Relaxed structures from a DFT study of these cases:
- the Zn-H pair (Zn on Cu's site and interstitial H) in Cu (Fm-3m); 108-site supercell
- Zn on Cu's site in Cu (Fm-3m); 108-site supercell
- interstitial H in Cu (Fm-3m); 108-site supercell

They can include metastable forms, forms that only their symmetry keeps from distorting, and reference structures, such as a clean host or a free molecule. Many lattices were held, and may come from another functional. Learned potentials proposed many of the starting structures, and made any amorphous part.

A supercell with Zn in place of Cu and interstitial H (107 Cu, 1 H and 1 Zn atoms), relaxed in r2SCAN:
109
Lattice="0 0 10.7158 10.7158 0 0 0 10.7158 0" pbc="T T T"
Cu 1.786 1.789 0
Cu 1.786 5.358 0.002
Cu 5.354 5.358 0
Cu 8.933 5.358 0
Cu 1.786 8.926 0
Cu 1.786 0 1.786
Cu 5.318 0 1.794
Cu 8.97 0 1.794
Cu 0.002 1.793 1.787
Cu 3.57 1.793 1.787
Cu 7.144 1.826 1.794
Cu 1.786 3.575 1.788
Cu 5.351 3.574 1.787
Cu 8.937 3.574 1.787
Cu 0.003 5.358 1.788
Cu 3.569 5.358 1.788
Cu 7.144 5.358 1.786
Cu 1.786 7.141 1.788
Cu 5.351 7.142 1.787
Cu 8.937 7.142 1.787
Cu 0.002 8.923 1.787
Cu 3.57 8.923 1.787
Cu 7.144 8.89 1.794
H 7.144 0 1.938
Cu 0.006 0 3.58
Cu 3.566 0 3.58
Cu 7.144 0 3.65
Cu 1.786 1.789 3.573
Cu 5.345 1.799 3.586
Cu 8.943 1.799 3.586
Cu 0.005 3.577 3.575
Cu 3.567 3.577 3.575
Cu 7.144 3.578 3.58
Cu 1.786 5.358 3.573
Cu 5.355 5.358 3.573
Cu 8.933 5.358 3.573
Cu 0.005 7.139 3.575
Cu 3.567 7.139 3.575
Cu 7.144 7.138 3.58
Cu 1.786 8.927 3.573
Cu 5.345 8.917 3.586
Cu 8.943 8.917 3.586
Cu 1.786 0 5.357
Cu 5.344 0 5.367
Cu 8.944 0 5.367
Cu 0.007 1.791 5.361
Cu 3.565 1.791 5.361
Cu 7.144 1.8 5.367
Cu 1.786 3.575 5.359
Cu 5.353 3.579 5.361
Cu 8.935 3.579 5.361
Cu 0.003 5.358 5.359
Cu 3.569 5.358 5.359
Cu 7.144 5.358 5.357
Cu 1.786 7.141 5.359
Cu 5.353 7.137 5.361
Cu 8.935 7.137 5.361
Cu 0.007 8.925 5.361
Cu 3.565 8.925 5.361
Cu 7.144 8.916 5.367
Cu 0.012 0 7.139
Cu 3.56 0 7.139
Cu 7.144 0 7.136
Cu 1.786 1.79 7.142
Cu 5.35 1.794 7.14
Cu 8.938 1.794 7.14
Cu 0.005 3.577 7.143
Cu 3.567 3.577 7.143
Cu 7.144 3.584 7.139
Cu 1.786 5.358 7.144
Cu 5.354 5.358 7.142
Cu 8.934 5.358 7.142
Cu 0.005 7.139 7.143
Cu 3.567 7.139 7.143
Cu 7.144 7.132 7.139
Cu 1.786 8.926 7.142
Cu 5.35 8.922 7.14
Cu 8.938 8.922 7.14
Cu 1.786 0 8.928
Cu 5.331 0 8.903
Cu 8.956 0 8.903
Cu 0.008 1.793 8.924
Cu 3.564 1.793 8.924
Cu 7.144 1.813 8.903
Cu 1.786 3.576 8.929
Cu 5.351 3.58 8.924
Cu 8.936 3.58 8.924
Cu 0.004 5.358 8.929
Cu 3.568 5.358 8.929
Cu 7.144 5.358 8.928
Cu 1.786 7.14 8.929
Cu 5.351 7.136 8.924
Cu 8.936 7.136 8.924
Cu 0.008 8.923 8.924
Cu 3.564 8.923 8.924
Cu 7.144 8.903 8.903
Zn 7.144 0 10.622
Cu 0.004 0 10.71
Cu 3.568 0 10.71
Cu 5.342 1.802 10.703
Cu 8.946 1.802 10.703
Cu 0.006 3.578 10.714
Cu 3.566 3.578 10.714
Cu 7.144 3.575 10.71
Cu 0.006 7.138 10.714
Cu 3.566 7.138 10.714
Cu 7.144 7.14 10.71
Cu 5.342 8.914 10.703
Cu 8.946 8.914 10.703

A supercell with Zn in place of Cu and interstitial H (107 Cu, 1 H and 1 Zn atoms), relaxed in r2SCAN:
109
Lattice="0 0 10.7158 10.7158 0 0 0 10.7158 0" pbc="T T T"
Cu 1.79 0.008 1.787
Cu 5.344 0.006 1.798
Cu 8.944 0.043 1.8
Cu 0.01 1.793 1.789
Cu 3.57 1.791 1.788
Cu 7.138 1.8 1.798
Cu 1.788 3.574 1.788
Cu 5.353 3.574 1.788
Cu 8.932 3.575 1.788
Cu 0.008 5.355 1.787
Cu 3.57 5.355 1.788
Cu 7.136 5.354 1.787
Cu 1.789 7.136 1.787
Cu 5.351 7.134 1.789
Cu 8.932 7.1 1.788
Cu 0.043 8.928 1.788
Cu 3.568 8.928 1.788
Cu 7.101 8.916 1.8
H 8.928 8.932 1.784
Cu 0.015 0.01 3.587
Cu 3.568 0.002 3.577
Cu 7.133 0.011 3.587
Cu 1.79 1.792 3.576
Cu 5.351 1.793 3.577
Cu 8.932 1.793 3.582
Cu 0.004 3.574 3.576
Cu 3.57 3.574 3.575
Cu 7.142 3.576 3.577
Cu 1.79 5.354 3.576
Cu 5.352 5.354 3.576
Cu 8.931 5.355 3.58
Cu 0.013 7.131 3.585
Cu 3.57 7.14 3.576
Cu 7.133 7.129 3.587
Cu 1.789 8.929 3.58
Cu 5.351 8.927 3.582
Cu 8.932 8.928 3.615
Cu 1.79 0.003 5.362
Cu 5.351 0.003 5.362
Cu 8.931 0.008 5.362
Cu 0.004 1.792 5.362
Cu 3.57 1.79 5.36
Cu 7.14 1.793 5.362
Cu 1.788 3.573 5.36
Cu 5.354 3.574 5.36
Cu 8.932 3.574 5.36
Cu 0.004 5.354 5.362
Cu 3.571 5.356 5.36
Cu 7.141 5.354 5.362
Cu 1.79 7.14 5.362
Cu 5.352 7.14 5.362
Cu 8.931 7.136 5.361
Cu 0.008 8.929 5.361
Cu 3.57 8.928 5.36
Cu 7.136 8.929 5.362
Cu 0.006 0.002 7.14
Cu 3.568 0.002 7.14
Cu 7.141 0.002 7.141
Cu 1.788 1.79 7.142
Cu 5.353 1.791 7.141
Cu 8.932 1.791 7.142
Cu 0.003 3.574 7.142
Cu 3.57 3.574 7.142
Cu 7.142 3.576 7.14
Cu 1.788 5.356 7.143
Cu 5.354 5.356 7.142
Cu 8.932 5.355 7.142
Cu 0.004 7.14 7.142
Cu 3.57 7.141 7.142
Cu 7.142 7.138 7.14
Cu 1.788 8.928 7.142
Cu 5.353 8.928 7.142
Cu 8.932 8.928 7.14
Cu 1.79 0.003 8.923
Cu 5.343 0.003 8.915
Cu 8.942 0.006 8.916
Cu 0.005 1.793 8.923
Cu 3.569 1.791 8.925
Cu 7.141 1.8 8.915
Cu 1.788 3.574 8.926
Cu 5.353 3.574 8.925
Cu 8.932 3.574 8.924
Cu 0.004 5.354 8.924
Cu 3.57 5.356 8.926
Cu 7.14 5.354 8.923
Cu 1.79 7.14 8.924
Cu 5.351 7.139 8.923
Cu 8.932 7.134 8.923
Cu 0.01 8.927 8.923
Cu 3.57 8.928 8.924
Cu 7.138 8.918 8.916
Cu 0.015 0.011 10.705
Cu 3.569 0.002 10.713
Zn 7.136 0.007 10.708
Cu 1.79 1.793 10.712
Cu 5.343 1.8 10.713
Cu 8.942 1.8 10.71
Cu 0.006 3.576 10.714
Cu 3.568 3.576 10.714
Cu 7.141 3.575 10.713
Cu 1.79 5.354 10.713
Cu 5.351 5.354 10.712
Cu 8.931 5.354 10.708
Cu 0.015 7.129 10.705
Cu 3.568 7.138 10.714
Cu 7.133 7.129 10.705
Cu 1.79 8.929 10.708
Cu 5.344 8.918 10.71
Cu 8.944 8.916 10.673

A supercell with Zn in place of Cu and interstitial H (107 Cu, 1 H and 1 Zn atoms), relaxed in r2SCAN:
109
Lattice="0 0 10.7158 10.7158 0 0 0 10.7158 0" pbc="T T T"
Cu 0.002 0 0.008
Cu 3.569 0 0.042
Zn 7.146 0 0.007
Cu 1.777 1.8 0.012
Cu 5.357 1.809 0.01
Cu 8.942 1.798 0.001
Cu 0 3.58 0.004
Cu 3.568 3.58 0.007
Cu 7.148 3.578 0.002
Cu 1.783 5.358 0.004
Cu 5.358 5.358 0.001
Cu 8.932 5.358 0.001
Cu 0 7.136 0.004
Cu 3.568 7.136 0.007
Cu 7.148 7.137 0.002
Cu 1.777 8.916 0.012
Cu 5.357 8.907 0.01
Cu 8.942 8.918 0.001
Cu 1.781 0 1.793
Cu 5.352 0 1.802
Cu 8.942 0 1.8
Cu -0.001 1.791 1.793
Cu 3.57 1.796 1.793
Cu 7.147 1.8 1.801
Cu 1.783 3.578 1.793
Cu 5.359 3.579 1.792
Cu 8.931 3.576 1.79
Cu 3.571 5.358 1.791
Cu 7.146 5.358 1.789
Cu 10.714 5.358 1.79
Cu 1.783 7.138 1.793
Cu 5.359 7.137 1.792
Cu 8.931 7.14 1.79
Cu -0.001 8.925 1.793
Cu 3.57 8.92 1.793
Cu 7.147 8.916 1.801
Cu 0.002 0 3.576
Cu 3.568 0 3.578
Cu 7.146 0 3.576
Cu 1.784 1.791 3.574
Cu 5.358 1.791 3.576
Cu 8.932 1.789 3.574
Cu 3.571 3.577 3.574
Cu 7.146 3.577 3.575
Cu 10.713 3.575 3.573
Cu 1.783 5.358 3.573
Cu 5.36 5.358 3.574
Cu 8.929 5.358 3.573
Cu 3.571 7.139 3.574
Cu 7.146 7.139 3.575
Cu 10.713 7.14 3.573
Cu 1.784 8.925 3.574
Cu 5.358 8.925 3.576
Cu 8.932 8.926 3.574
Cu 1.779 0 5.354
Cu 5.363 0 5.355
Cu 8.933 0 5.355
Cu 3.57 1.795 5.355
Cu 7.148 1.791 5.354
Cu 10.713 1.79 5.353
Cu 1.781 3.578 5.353
Cu 5.36 3.578 5.354
Cu 8.93 3.575 5.356
Cu 3.57 5.358 5.355
Cu 7.146 5.358 5.356
Cu 10.712 5.358 5.355
Cu 1.781 7.138 5.353
Cu 5.36 7.138 5.354
Cu 8.93 7.141 5.356
Cu 3.57 8.921 5.355
Cu 7.148 8.925 5.354
Cu 10.713 8.925 5.353
Cu 0.002 0 7.133
Cu 3.567 0 7.1
Cu 7.149 0 7.134
Cu 1.775 1.799 7.131
Cu 5.366 1.8 7.13
Cu 8.933 1.79 7.14
Cu 3.569 3.578 7.135
Cu 7.148 3.579 7.137
Cu 10.712 3.578 7.139
Cu 1.782 5.358 7.14
Cu 5.359 5.358 7.139
Cu 8.93 5.358 7.141
Cu 3.569 7.138 7.135
Cu 7.148 7.137 7.137
Cu 10.712 7.138 7.139
Cu 1.775 8.917 7.131
Cu 5.366 8.916 7.13
Cu 8.933 8.926 7.14
Cu 1.744 0 8.929
H 3.575 0 8.933
Cu 5.39 0 8.915
Cu 8.945 0 8.918
Cu 0.001 1.796 8.929
Cu 3.569 1.829 8.928
Cu 7.147 1.804 8.917
Cu 1.78 3.578 8.929
Cu 5.361 3.579 8.927
Cu 8.933 3.576 8.928
Cu 3.569 5.358 8.928
Cu 7.147 5.358 8.927
Cu 10.714 5.358 8.929
Cu 1.78 7.138 8.929
Cu 5.361 7.137 8.927
Cu 8.933 7.139 8.928
Cu 0.001 8.92 8.929
Cu 3.569 8.887 8.928
Cu 7.147 8.912 8.917

A supercell with Zn in place of Cu and interstitial H (107 Cu, 1 H and 1 Zn atoms), relaxed in r2SCAN:
109
Lattice="0 0 10.7158 10.7158 0 0 0 10.7158 0" pbc="T T T"
Cu 1.785 1.784 0.004
Cu 8.958 1.793 0.006
Cu 0.006 3.578 0.003
Cu 3.553 3.583 0.007
Cu 1.782 5.363 0.003
Cu 5.35 5.375 0.007
Cu 8.945 5.372 0.002
Cu 0.007 7.142 0.003
Cu 3.563 7.144 0.004
Cu 7.147 7.144 0.003
Cu 1.783 8.924 0.003
Cu 5.343 8.917 0.003
Cu 8.946 8.916 0.003
Cu 0.008 10.711 0.003
Cu 3.555 10.701 0.002
Zn 7.148 10.707 0.004
Cu 5.291 1.747 0.053
Cu 7.195 3.628 0.051
Cu 8.943 -0.001 1.799
Cu 0.007 1.786 1.794
Cu 3.555 1.787 1.803
Cu 7.15 1.793 1.814
Cu 1.782 3.575 1.793
Cu 5.35 3.581 1.805
Cu 8.944 3.576 1.8
Cu 0.005 5.361 1.792
Cu 3.568 5.36 1.792
Cu 7.146 5.372 1.801
Cu 1.784 7.143 1.792
Cu 5.354 7.146 1.795
Cu 8.937 7.145 1.793
Cu 0.003 8.926 1.792
Cu 3.565 8.924 1.794
Cu 7.146 8.916 1.802
Cu 1.782 10.711 1.793
Cu 5.345 10.705 1.808
Cu 1.783 1.785 3.577
Cu 5.353 1.785 3.577
Cu 8.937 1.786 3.579
Cu 0.003 3.574 3.575
Cu 3.566 3.575 3.579
Cu 7.147 3.578 3.578
Cu 1.784 5.36 3.574
Cu 5.355 5.362 3.579
Cu 8.935 5.361 3.577
Cu 0.003 7.142 3.575
Cu 3.567 7.143 3.575
Cu 7.146 7.142 3.579
Cu 1.784 8.927 3.575
Cu 5.355 8.926 3.577
Cu 8.936 8.926 3.575
Cu 0.004 10.713 3.576
Cu 3.564 10.711 3.579
Cu 7.147 10.711 3.58
Cu 0.005 1.785 5.355
Cu 3.565 1.784 5.354
Cu 7.147 1.784 5.357
Cu 1.783 3.573 5.355
Cu 5.354 3.576 5.358
Cu 8.937 3.575 5.354
Cu 0.002 5.36 5.356
Cu 3.566 5.362 5.354
Cu 7.147 5.363 5.354
Cu 1.783 7.144 5.355
Cu 5.355 7.145 5.354
Cu 8.936 7.143 5.356
Cu 0.003 8.927 5.356
Cu 3.567 8.927 5.356
Cu 7.147 8.924 5.355
Cu 1.784 10.712 5.356
Cu 5.354 10.709 5.354
Cu 8.937 10.711 5.354
Cu 1.782 1.784 7.137
Cu 5.349 1.781 7.125
Cu 8.947 1.787 7.127
Cu 0.007 3.575 7.138
Cu 3.557 3.575 7.129
Cu 7.151 3.583 7.125
Cu 1.782 5.362 7.138
Cu 5.355 5.372 7.128
Cu 8.936 5.36 7.14
Cu 0.003 7.143 7.139
Cu 3.565 7.146 7.137
Cu 7.147 7.144 7.134
Cu 1.784 8.927 7.139
Cu 5.353 8.922 7.136
Cu 8.938 8.924 7.137
Cu 0.007 10.711 7.136
Cu 3.565 10.711 7.137
Cu 7.145 10.701 7.127
Cu 7.197 1.747 8.862
Cu 0.005 1.785 8.925
Cu 3.553 1.781 8.921
Cu 1.786 3.576 8.926
Cu 5.303 3.626 8.875
Cu 8.948 3.581 8.922
Cu 0.007 5.362 8.927
Cu 3.556 5.372 8.927
Cu 7.15 5.375 8.922
Cu 1.782 7.145 8.927
Cu 5.352 7.143 8.924
Cu 8.939 7.146 8.926
Cu 0.005 8.926 8.927
Cu 3.564 8.922 8.925
Cu 7.147 8.917 8.915
Cu 1.782 10.709 8.926
Cu 5.34 10.699 8.912
Cu 8.952 10.705 8.917
H 6.248 2.68 9.82
